Crystal, Space group, System, Functional, Result
MoZn2, P63/mmc, -, r²SCAN, calculated energy gap 0.00 eV
In3Se2, "R-3m, no. 166", -, "phonons alone in r²SCAN, at 300 K", "conduction-electron mean free path at room temperature calculated with r2SCAN plus any correction for spin-orbit interaction 7.3 nm; intrinsic (phonon-limited) resistivity ρe-ph at room temperature (r²SCAN plus SOC correction, if any) 42.52 μΩ·cm"
Cs3KNa2Y2(O2)F10, Immm, (001) surface, r²SCAN+rVV10, surface energy 0.54 J/m²
ZrO4Se, "P21/m, no. 11", -, r²SCAN+D4, enthalpy of formation -2.25 eV atom⁻¹
Hf2LuB2N2, "R-3m, no. 166", -, optB86b-vdW, enthalpy of formation -1.56 eV atom⁻¹
MoWO6, "Pc, no. 7", -, r²SCAN+U, static relative permittivity 40.3
HfMg4N4, "Cmcm, no. 63", -, r²SCAN, modulus of rigidity 68 GPa; modulus of elasticity in tension 174 GPa
Al3GaAs4, "P-43m, no. 215", -, "r²SCAN, from the elastic constants", polycrystalline P-wave velocity VP 5.76 km s⁻¹; polycrystalline transverse sound velocity 3.33 km s⁻¹; Debye temperature θD calculated from elastic constants 385 K
InLuN2, "R-3m, no. 166", -, r²SCAN+rVV10, enthalpy of formation -1.08 eV atom⁻¹
Hg3S2O6, "P-1, no. 2", -, rev-vdW-DF2, net spin moment 0.00 Bohr magnetons per atom
Ge3Te4, R-3m, -, "r²SCAN, from the Fermi surface", mean plasma energy ħω_p from r²SCAN 4.27 eV
Zr3GeO8, "I-42m, no. 121", -, "a calculation of effective masses (r²SCAN on HSE06's structure, without spin-orbit coupling)", absolute CBM offset between spin channels 0.00 eV; splitting between the lowest and next conduction bands at the conduction band minimum 0.16 eV; minimum splitting between the top two valence bands near the VBM 0.00 eV; hole effective mass in the lightest direction 2.30 m_e; maximum eigenvalue of the hole effective-mass tensor 2.83 m_e; depth of the highest opposite-spin valence state below the valence band maximum 0.00 eV
CaCu2NiV2O8(OH)2, P21, -, r²SCAN, net spin moment 0.00 Bohr magnetons per atom
Zn4Ge3Se10, "I-42d, no. 122", -, r²SCAN+rVV10, net spin moment 0.00 Bohr magnetons per atom
PdTa2Se6, "C2/m, no. 12", -, r²SCAN+rVV10, transport spin polarisation Pt (negative for minority spin) 0.00 %; rms Fermi velocity 3.63 10⁵ m/s; lowest Drude plasma frequency in any crystal direction 0.28 eV; resistivity–MFP product 81.8 10⁻¹⁶ Ω m²; ρ × λ (best axis) 32.9 10⁻¹⁶ Ω m²; a-axis plasma energy ħω_p 0.30 eV
dolomite (calcium magnesium carbonate), -, -, r²SCAN, "max. principal κL (300 K, BTE, r2SCAN) 7.64 W/(m K)"
SnTe3O8, Ia-3, gap: G0W0, "the Bethe-Salpeter equation (on r²SCAN's bands, from G0W0's gap)", calculated first bright exciton energy (based on the G0W0 gap) 4.70 eV
Al9Co2Sr, "Cmc21, no. 36", -, "phonons alone in r²SCAN, at 300 K", r2SCAN electron mean free path at room temperature 3.2 nm
Mn2HfSi2, "I4/mmm, no. 139", -, r²SCAN, net spin moment 0.88 Bohr magnetons per atom
(1 0 0) Zn8Si18O47B2 surface, "P1, no. 1", -, r²SCAN, surface energy 0.88 J/m²
PdFeP, "P4/nmm, no. 129", -, r²SCAN, enthalpy of formation -0.39 eV atom⁻¹
Lu2CrTaO7, Imma, -, r²SCAN+U, net spin moment 0.00 Bohr magnetons per atom
(0001) VTa3Sr4O12 surface, "R-3, no. 148", -, r²SCAN, surface energy 1.30 J/m²
KCsAs, "R-3m, no. 166", -, r²SCAN, modulus of rigidity 7 GPa; modulus of elasticity in tension 18 GPa